Simulation summary

crystal  symmetry  functional  remark  result
Y₂PdGe  Amm2  r2SCAN  -  CIE L* 75; a* -2; colour coordinate b* 2; CIELAB chroma C* 3
ullmannite-type NiSbSe  -  r2SCAN  -  selenium 4p occupation number per atom 4.5; mean energy of the filled selenium 4p states measured from the Fermi level -4.15 eV
Zn₃SbBr₃  Pm  r2SCAN+rVV10  -  NN Zn–Br separation 2.43 angstrom; NN Zn–Sb separation 2.52 angstrom
Y₂Ir₃Cu  R-3m  r2SCAN  -  Bader volume averaged over Y sites 14.1 Å3; Bader volume averaged over Ir sites 21.1 Å3; Bader volume averaged over Cu sites 12.7 Å3
CaPt₃O₄  Pm-3n  r2SCAN  -  single-crystal elastic constant C11 291 GPa; single-crystal elastic constant C12 166 GPa; single-crystal elastic constant C44 56.9 GPa
NaSrP3O9  P-1  r2SCAN  -  single-crystal elastic constant C11 158 GPa; single-crystal elastic constant C12 28.0 GPa; single-crystal elastic constant C13 34.7 GPa; single-crystal elastic constant C22 92.6 GPa; single-crystal elastic constant C23 26.3 GPa; single-crystal elastic constant C33 73.1 GPa
Cs₃Li₂GaMo₄O₁₆  I-42d  HSE06  -  calculated Eg^dir 5.74 eV; calculated SOC-corrected band gap 5.73 eV
double perovskite Sr₂CoUO₆  -  r2SCAN+U  -  electric field gradient Vzz at Sr -4.41 ×10²¹ V/m²; quadrupole asymmetry parameter for strontium 0.47; absolute value of the nuclear quadrupole coupling constant of strontium 32.5 MHz; highest ν_NQR(Sr) 5.32 MHz; electric field gradient Vzz at Co 9.53 ×10²¹ V/m²; quadrupole asymmetry parameter for cobalt 0.16
Nd₂Ta₂O₇Cl₂  C2/m  HSE06  4f levels left out  calculated energy band gap 4.68 eV
LaScCu2Ge2  P-3m1  r2SCAN  -  real part of the dielectric function at 633 nm 6.4; imaginary part of the relative permittivity at 633 nm 15
Na4MgSi2Se6  C2  r2SCAN + SOC  -  spin splitting ΔEVB 54 meV; spin-orbit-induced spin splitting in the conduction band 0.00 meV
La₂Pd₄AlSi₃  P-4m2  r2SCAN  -  unscreened plasma frequency 4.10 eV; √⟨v_F²⟩ 4.56 ×10⁵ m/s; λ × ρ0 14.6 ×10⁻¹⁶ Ω m²; minimum plasma frequency 2.36 eV; largest principal value of ωp 4.74 eV; figure of merit ρλ along the optimal transport axis 11.1 ×10⁻¹⁶ Ω m²
La₂PdPtSb₂  P3m1  r2SCAN+rVV10  -  interband imaginary permittivity ε″ at 0.5 eV 6.1; interband imaginary permittivity ε″ at 0.75 eV 3.3; interband imaginary permittivity ε″ at 1 eV 3.3; interband imaginary permittivity ε″ at 1.25 eV 19; interband imaginary permittivity ε″ at 1.5 eV 34; interband imaginary permittivity ε″ at 2 eV 19
Sc₃PdAu₂  P4/mmm  r2SCAN  -  Bader partial charge averaged over Sc sites 1.64 e; Bader partial charge averaged over Pd sites -1.61 e; Bader partial charge averaged over Au sites -1.66 e
La2Ag3InAl4  P-4m2  r2SCAN  -  g(EF) 0.38 per eV per atom
CaAu3Ge2  C2/m  r2SCAN  -  Bader volume averaged over Ca sites 13.2 Å3; Bader volume averaged over Au sites 22.7 Å3; Bader volume averaged over Ge sites 18.0 Å3
YMg₂ Laves phase  -  r2SCAN  -  g(EF) 0.90 per eV per atom
Y₂NiAl₄Si₂  I4/mmm  r2SCAN  -  bulk modulus B0 101 GPa
Ba₂CuZn₂  C2/m  r2SCAN  -  reflectance at 450 nm 52 %; reflectance at 550 nm 63 %; reflectance at 633 nm 68 %; reflectance at 650 nm 69 %
TlErSe₂  R-3m  r2SCAN+rVV10  4f levels left out  calculated energy band gap 1.38 eV
CaCo₂N₂  I4/mcm  r2SCAN  -  interband imaginary permittivity ε″ at 0.5 eV 4.9; interband imaginary permittivity ε″ at 0.75 eV 13; interband imaginary permittivity ε″ at 1 eV 22; interband imaginary permittivity ε″ at 1.25 eV 30; interband imaginary permittivity ε″ at 1.5 eV 22; interband imaginary permittivity ε″ at 2 eV 16
Cs₃YSb₂  Ibam  r2SCAN+rVV10  -  enthalpy of formation -0.83 eV atom⁻¹
CaAuGa  Pnma  r2SCAN  -  rigidity modulus 29.2 GPa; Young's modulus of elasticity 77.1 GPa; ν 0.32; ρ 8.01 g cm⁻³; bulk modulus under hydrostatic loading 70.8 GPa; universal anisotropy 0.44
YRuRhGe₂  I-4m2  r2SCAN  -  enthalpy of formation -0.85 eV atom⁻¹